Computed values

compound & case & method & remark & result \\
\hline
gaseous Zn(NMe2) & name: (dimethylamido)zinc & binary-encounter-Bethe (BEB) theory on Hartree-Fock orbitals with an ωB97M-V threshold & not checked against measurements & 50 eV total electron ionisation (EI) cross-section 10.5 Å²; 70 eV total electron ionisation (EI) cross-section 11.0 Å²; 100 eV total electron ionisation (EI) cross-section 10.8 Å²; 200 eV total electron ionisation (EI) cross-section 8.84 Å²; 500 eV total electron ionisation (EI) cross-section 5.48 Å²; 1000 eV total electron ionisation (EI) cross-section 3.44 Å² \\
the gas-phase dissociation OsOF3⁻ → OsOF2⁻ + F & - & ωB97M-V//ωB97X-D3(BJ) & not checked against measurements & energy change on dissociation at 0 K 4.68 eV \\
CO adsorbed on Rh(211) precovered with 7.5 O per nm² & 1.07 nm² cell & rev-vdW-DF2 & this method missed its lab check on clean surfaces & adsorption energy ΔE_ads (exothermic negative) -1.68 eV; shift in adsorption energy vs. the clean surface (positive if weaker) 0.50 eV \\
a free-standing (010) film of 6 cation layers cut from monoclinic (P21/c) ZrO2 & with 2 HCl taken up on each face per 27 Å² cell & one-shot HSE06 on r²SCAN+rVV10 orbitals and geometries & not checked against measurements; sensitive to the arrangement of H; the k-mesh can miss a band edge & electron affinity (EA) based on the bulk conduction band edge, averaged over the top and bottom surfaces 3.95 eV \\